First-principles data

distorted, bare (100) slab of cubic TaN, F atom (bonded to Mo, and to Ta of the surface; one of 4 alike) of intact adsorbed MoF6, surface coverage 0.65 nm⁻² / PBEsol ΔSCF on r2SCAN+rVV10 geometries (remark: its lab check passed, but had no case like this; the thin slab distorts; the surface is metastable, as it has a lower form; the slab is probably too thin, so it may be 0.4 eV off; at best metastable, as a reacted form is lower) / F 1s core-electron binding energy (CEBE) from E_F on a scale anchored to one measured line: 684.88 eV
the aqueous reaction HF + Ti(OH)3(OTiF3) → TiF4 + Ti(OH)4, undissociated molecules at 1 mol/L in pure water, no explicit solvent / r2SCAN-D4/SMD//B3LYP-D4 (remark: checked against only a few measurements; the continuum hydrates HF too weakly) / Gibbs free energy of reaction at 25 °C: -14.8 kJ/mol
a-HfO2/a-In3GaZn2O8 interface with a nearby indium vacancy, z = 3.2 Å into amorphous In3GaZn2O8, with z = 0 at interface 1 / TASK (remark: one site in one model; one charge is only metastable; the glass itself may hold the carrier; includes a wider rearrangement of the stack; a broken-symmetry spin state; the same calculation in HSE06 missed its lab check) / trap energy E_T − E_V for the +2/+1 transition, with respect to the a-In3GaZn2O8 valence band: -0.68 eV
hydrolysis of the Si-Si bond in Si(SiH3)3-SiH3 (a cluster model of silicon) in aqueous solution, alternative direct route with no adduct rather than the lowest route found, in neat water with 3 additional explicit waters / PBE0-D3(BJ)/SMD//B3LYP-D4 (remark: this method missed its lab check) / maximum Gibbs energy rise from the reactants or any minimum to a later transition state at 25 °C: 151.8 kJ/mol
Cl on O's site in amorphous In-Ga oxide (In:Ga = 1:2), at an O site originally bonded to Ga at 1.94 Å, Ga at 1.97 Å, In at 2.19 Å, Fermi level at the conduction band minimum, against ½Cl2 and ½O2 / r2SCAN meta-GGA (remark: a learned potential made the glass; not checked against measurements; one site in one model) / E_form, charge state +1: 1.04 eV
CoSb2 (Pnnm), r2SCAN structure, axes c < a < b / DFT (PBEsol) / ρλ along the a axis at constant λ: 44.4 ×10⁻¹⁶ Ω m² / resistivity–mean free path product for transport along b, constant-λ approximation: 46.5 ×10⁻¹⁶ Ω m² / c-axis ρ₀λ figure of merit in the constant-mean-free-path approximation: 13.5 ×10⁻¹⁶ Ω m² / ρλ (constant λ, from direction-averaged σ): 25.4 ×10⁻¹⁶ Ω m²
α-Al2O3 (R-3c), interstitial Cu, charge +3, spin 1, about S6 symmetry, nucleus: Al with 6 O at 1.81 to 2.12 Å, 3.73 Å from the atom with the most spin, mean of 6 alike / HSE06 hybrid DFT / ²⁷Al quadrupolar coupling constant: 4.09 MHz / asymmetry parameter η: 0.64 / Voronoi spin population of the atom: 0.002 electrons / p-orbital spin population in the atom's PAW sphere: 0.001 electrons / integrated d spin density inside the atomic PAW sphere: 0.001 electrons
Si(100)-(2×1) with the dangling bond of each dimer atom saturated by H, band of the symmetric C-H stretch of CH3 bonded to C (3 modes per cell) at the reacting site after the step Si-H* + Hf(NEtMe)4 → Si-Hf(NEtMe)3* + HNEtMe, 1.2 nm² supercell / r2SCAN+rVV10 (remark: the product may have lower forms) / intensity-weighted band center in the harmonic approximation: 3011 cm^-1 / Morse-corrected vibrational frequency: 2882 cm^-1 / harmonic wavenumber after deuteration (H → D): 2163 cm^-1
amorphous HfO2 film surface with an areal OH density of 6.7/nm², reaction O-[C4H12NSi]* + Hf(OtBu)4 → O-Hf(OtBu)3* + [C4H12NSi]OtBu (Hf(OtBu)4 = tetrakis(tert-butoxo)hafnium) at a full inhibitor layer of bis(dimethylamino)dimethylsilane (bound by SiMe2(NMe2)2 + H* → SiC4H12N* + C2H7N; 1.7 per nm²), 1.19 nm² slab cell, gas phase at 10 Pa / transition-state theory on ωB97M-V//r2SCAN+rVV10 (remark: not checked against measurements; crowded by its periodic images; from a constrained structure, not a true saddle; one patch of a glass that a learned potential made; with estimated vibrations) / decadic logarithm of the rate coefficient in s⁻¹ for reaction out of the adsorbed state at 250 °C: -8.8
gas-phase reaction MoCl5 + cyclo[OSiH2OSiH2OSiH2] → Mo(OSiH2OSiH2OSiH2Cl)Cl4, second reactant: a molecular model of a siloxane ring of three Si; surface modeled: silica / transition-state theory with Eckart tunneling on PBE0-D3(BJ)//ωB97X-D3(BJ) (remark: not checked against measurements) / log10 of the high-pressure-limit rate constant (cm³ molecule⁻¹ s⁻¹) at 100 °C: -22.5 / log10 of the high-pressure-limit rate constant (cm³ molecule⁻¹ s⁻¹) at 200 °C: -21.0 / log10 of the high-pressure-limit rate constant (cm³ molecule⁻¹ s⁻¹) at 300 °C: -20.0 / log10 of the high-pressure-limit rate constant (cm³ molecule⁻¹ s⁻¹) at 400 °C: -19.3
copper (Cu) (Fm-3m, cubic), free-standing (110) slab, 0.76 nm thick,, slab of 6 atomic layers, ordered O adlayer (5.5 atoms/nm²) on the top surface / r2SCAN meta-GGA / relaxed d_1,2 (top layer = 1): 1.226 angstrom / relaxed d_2,3 (top layer = 1): 1.286 angstrom / relaxed d_3,4 (top layer = 1): 1.248 angstrom
tetragonal (P42/nmc) HfO2 with Y on 12.5% of the cation sites and compensating vacancies on 3.12% of the O sites, with the dopants clustered on neighbouring sites, stress-free, Hf28Y4O62 cell / DFT (PBEsol) (remark: not checked against measurements; the tetragonal cell is distorted, and is tetragonal only on average) / pseudocubic short-axis length: 5.078 angstrom / intermediate pseudocubic lattice constant: 5.101 angstrom / long-axis lattice parameter of the pseudocubic cell: 5.166 angstrom
H at an interstitial site in amorphous In-Ga-Zn oxide (In:Ga:Zn = 3:1:2 at. ratio), N = 168 atoms, sample 2, E_F − E_CBM = 0, with respect to ½H2 / HISS (remark: a learned potential made the glass; the activation energy is too high, to judge by measurements; the highest saddle's energy is only estimated) / combined formation (lowest) and long-range migration energy, E_f + E_b, in the +1 charge state: 0.39 eV
amorphous InGaZnO4 with a low mass density of 5.53 g cm⁻³, O atom (bonded to 1 In and 3 Zn; 3.88 Å from the defect) at an O vacancy holding two H (charge +2; as one H on metal and a hydroxyl; the missing O was bonded to 1 Ga and 2 Zn; nearest metals Ga at 2.1 Å, Zn at 2.2 Å, Zn at 2.5 Å, Zn at 3.3 Å and Ga at 3.9 Å) / HSE06 on r2SCAN geometries (remark: such values missed their lab check; a learned potential made the glass) / ¹⁷O quadrupolar coupling constant C_Q: 1.91 MHz
AbA/CaC/AbA-stacked 3-layer MoSe2, stacking read from the bottom up, capitals denote anions, perpendicular displacement field D/ε0, positive from bottom to top, ions clamped, steps taken as upper minus lower vacuum with the bare field's potential drop subtracted / DFT-LDA (remark: not checked against measurements) / ΔV at D/ε_0 = -2 V/nm: -3385.8 mV / ΔV at D/ε_0 = -1 V/nm: -1692.7 mV / ΔV at D/ε_0 = -0.4 V/nm: -677.1 mV / ΔV at D/ε_0 = 0 V/nm: 0.0 mV / ΔV at D/ε_0 = 0.4 V/nm: 677.1 mV / ΔV at D/ε_0 = 1 V/nm: 1692.7 mV
clean NiAl(110), S atom (bonded to C, and to Al and Ni of the surface) of intact adsorbed COS, surface coverage 1.08 nm⁻² / r2SCAN ΔSCF on r2SCAN+rVV10 geometries (remark: not checked against measurements; at best metastable, as a reacted form is lower) / S 2p3/2 core-electron binding energy shift (ΔCEBE) relative to S bound to C in an isolated COS molecule once the adsorbate-free substrate's work function is added: -3.95 eV / initial-state contribution to the S 2p3/2 core-level shift relative to S bonded to C in gas-phase COS, with the work function of the adsorbate-free surface added: 0.01 eV / core-hole screening part of the S 2p3/2 CLS relative to S bonded to C in an isolated COS molecule, with the pre-adsorption surface work function added to the binding energy: -3.96 eV
gaseous SnCl2(OEt), name: dichloro(ethoxo)tin / ωB97M-V//ωB97X-D3(BJ) / anion relaxation energy (E_relaxed − E_neutral geometry): -0.87 eV
tetragonal zirconium oxide, Ag incorporated on the Zr sublattice (Ag_Zr), Δμ_i = 0 for all elements, relative to the elemental phases / r2SCAN with HSE06 band edges (remark: not checked against measurements) / formation energy with the Fermi level at midgap: 10.89 eV / most stable charge state with the Fermi level at midgap: -3 e
first intermediate in the aqueous cleavage of the Ge-N bond of Ge(OH)3-NH2 (a cluster model of the oxidised surface of a nitride of Ge) by F⁻, 3 further explicit waters, etchant at 1 mol/L, associative path; at this point: adduct / B3LYP-D4/C-PCM / Ge–N(leaving group) distance: 1.856 angstrom / Ge-F bond length (entering group): 1.956 angstrom / ∠(new ligand–central atom–leaving group): 88 degrees
unmodified cobalt (0001), ordered monolayer of the sulfonic acid C12H26O3S (R-SO3H → RSO3* + ½ H2, R = dodecyl), packing density 4.76 molecules/nm², 1 per supercell / BEEF-vdW on rev-vdW-DF2 geometries (remark: not checked against measurements) / ΔE_rxn per molecule (vs uncoated surface + gas, negative if favourable): -1.48 eV / work function of the bare surface: 5.14 eV
amorphous In-Ga-Zn oxide (In:Ga:Zn = 2:1:3), O atom (bonded to 2 In and 2 Zn; 3.36 Å from the defect) at an O vacancy holding one H (charge -1; as H on metal; the missing O was bonded to 2 In and 2 Zn; nearest metals Zn at 1.9 Å, In at 1.9 Å, Zn at 2.3 Å, In at 2.6 Å and Zn at 3.7 Å) / HSE06 on r2SCAN geometries (remark: such values missed their lab check; a learned potential made the glass; it may ionize in a larger cell; metals trap two of the electrons, and in HSE06 such forms are almost never as stable as charge +1) / ¹⁷O quadrupolar coupling constant C_Q: 1.92 MHz
AlN(0001), with NH2 on three in four of the top Al atoms and NH3 on the rest / HSE06//r2SCAN+rVV10 (remark: the slab has an unscreened polarization field; this level lies at the slab's back; a thin slab's edges, which may be those of its other face) / E_C relative to E_vac: -2.40 eV
amorphous In-Ga-O with In:Ga = 1:1, O atom (neighbours Ga at 1.87 Å (which has 4 O), Ga at 1.88 Å (4 O), Ga at 1.91 Å (3 O); 3.16 Å from the defect) at an O vacancy (charge 0; the missing O was bonded to 2 In and 1 Ga; nearest metals Ga at 1.5 Å, In at 1.7 Å, In at 2.7 Å, Ga at 3.1 Å and Ga at 3.2 Å) / r2SCAN ΔSCF (remark: not checked against measurements; a learned potential made the glass) / ΔBE(O 1s) relative to the O mean in the defect-free film: 0.61 eV
monolayer SnTe in the SnS structure, at -2% strain along the zigzag axis with the other axis held, in a form with no polar shift, on the polar form's lattice / HSE06 on r2SCAN+rVV10 geometries (remark: not checked against measurements; rough at this method's coarser settings) / total energy with respect to the polar structure: 14.38 meV per 4-atom cell
dipolar dissociation (DD) channel e⁻ + Si(NCO)2 → [NCO]⁻ + [Si(NCO)]⁺ + e⁻ (gas phase) / B2GP-PLYP-D3(BJ)//ωB97X-D3(BJ) (remark: not checked against measurements) / thermodynamic energy threshold E_thr at 0 K: 8.10 eV
Au5 on S-deficient monolayer MoS2 (freestanding, one S vacancy per 16 top S sites), most favorable adsorption geometry found, cluster unreacted with the surface / rev-vdW-DF2 (remark: the same calculation in r2SCAN+rVV10 missed its lab check) / formation energy per atom with respect to bulk metal: 0.85 eV / mean adsorption energy per atom relative to free atoms (positive = exothermic): 2.52 eV
gas-phase DEA reaction GaF2(NH2) + e⁻ → GaF(NH2)⁻ + F / ωB97M-V//ωB97X-D3(BJ) (remark: not checked against measurements) / thermodynamic energy threshold E_thr at 0 K: 3.27 eV
GeO2 in non-crystalline form, reaction Ge-O + H2O → Ge-OH + H-O of one molecule with one Ge-O bond, in the pre-reactive complex for attack at Ge in 4-fold O coordination, at a typical 1.75 Å bond to a leaving O that links 2 Ge at an angle of 132° / r2SCAN+rVV10 (remark: a learned potential made the glass; other bonds change too) / net charge on the attacked Ge by Bader partitioning: 2.50 e / q_Bader(leaving O): -1.26 e / Bader charge on the O atom of the molecule: -1.24 e / AIM charge on the hydrogen atom being transferred: 0.65 e
gas-phase reaction Al(CH3CH(CH3)O)(CH3)2 + cyclo[NHSiH2NHSiH2] → Al(NHSiH2NHSiH2CH3)(CH3CH(CH3)O)(CH3), second reactant: a molecular model of a silazane ring of two Si; surface modeled: silicon nitride / transition-state theory with Eckart tunneling on ωB97M-V//ωB97X-D3(BJ) (remark: not checked against measurements; a structure keeps a stray imaginary mode; overstated, as the saddle lies below the reactants) / log10 of the high-pressure-limit rate constant (cm³ molecule⁻¹ s⁻¹) at 100 °C: -14.0 / log10 of the high-pressure-limit rate constant (cm³ molecule⁻¹ s⁻¹) at 200 °C: -14.6 / log10 of the high-pressure-limit rate constant (cm³ molecule⁻¹ s⁻¹) at 300 °C: -14.9 / log10 of the high-pressure-limit rate constant (cm³ molecule⁻¹ s⁻¹) at 400 °C: -15.1
the reaction SiCl3F* → SiCl2F* + Cl* on Ni-terminated δ-Ni2Si(100) (axes b < a < c) / harmonic transition-state theory on r2SCAN+rVV10//rev-vdW-DF2 (remark: the same calculation in rev-vdW-DF2 missed its lab check on barriers) / log₁₀ of the forward rate constant k_f (s⁻¹) at 200 °C: 8.5 / log₁₀ of the forward rate constant k_f (s⁻¹) at 300 °C: 9.2 / log₁₀ of the forward rate constant k_f (s⁻¹) at 400 °C: 9.7 / common logarithm of the rate constant of the back reaction in s⁻¹ per site, at 300 °C and unit coverages: 0.1 / common logarithm of the reaction probability per molecule striking the surface from the gas at 300 °C: 0.0
α-germanium, P–P complex (P_Ge–P_Ge), minimum-energy configuration at every charge state / HSE06 hybrid DFT (remark: the pair may not be bound; a charge isn't stable at this strain) / charge transition level ε(+2/+1) relative to the VBM at +2% biaxial strain in the (001) plane, most favorable defect orientation: -0.020 eV
rutile TiO2 with 1 Si for Ti in 8 formula units, (110) film clamped to the lattice of MoO2, space group Cm, the ideal rutile cell's axes a ≤ b, single domain at 0 K and fixed strain / DFT (PBEsol) (remark: the same calculation in r2SCAN+rVV10 missed its lab check; for one orientation of the dopants; the cell is polar, so this may be a frozen ferroelectric's response; undoped rutile TiO2 comes out much too soft) / avg. static dielectric constant κ: 66.6 / static relative permittivity along the film normal: 85.6 / ε_s along a: 62.5 / b-axis static dielectric constant: 62.5 / static relative permittivity along the c axis: 74.9